DFT results

| crystal | space group | system | functional | V/N [Å^3/atom] |
|---|---|---|---|---|
| Ca2Pd3Au | R-3m | - | PET-OMat-S (machine-learned potential) | 19.9 |
| LuRu3Ta2 | P4/mmm, no. 123 | - | PET-OMAD-S (machine-learned potential) | 16.4 |
| HgMg2O3 | P42/mmc, no. 131 | - | HSE06 | 16.9 |
| ordered Sn0.5Ge0.5 | F-43m, no. 216 | (110) plane strained biaxially by -1.5% | PET-MAD-S 1.6 (machine-learned potential) | 28.6 |
| YScP2 | P4/mmm | - | LDA | 19.7 |
| BaPb3SSe5Sr2 | P1, no. 1 | - | PET-MAD-S 1.6 (machine-learned potential) | 30.7 |
| B2Nb4SnTe | P-6m2, no. 187 | under uniaxial strain of +1.2% in the [11-20] direction | PBEsol | 16.3 |
| InNi6Sn | P-6m2, no. 187 | - | HSE06 | 12.5 |
| PbS2Sr | P4/mmm, no. 123 | - | LDA | 25.4 |
| CdPb4STe4 | R-3m, no. 166 | - | PBEsol | 30.4 |
| Hg2NiRh | P4/mmm, no. 123 | - | vdW-DF3-opt2 | 16.1 |
| CuPt2 | I4/mmm, no. 139 | - | LDA | 13.6 |
| Al5PdY3 | P-62m, no. 189 | - | PBEsol | 20.2 |
| infinite-layer CuO2Sr | P4/mmm, no. 123 | under uniaxial strain of +1.5% in the [100] direction | mBEEF | 13.6 |
| Al5Ga2P4Sb3 | R3m, no. 160 | (11-20) plane strained biaxially by +1.5% | r2SCAN | 24.5 |
| ordered Ba0.25Sr0.75NiSi | I4mm, no. 107 | at 3 GPa | r2SCAN | 20.7 |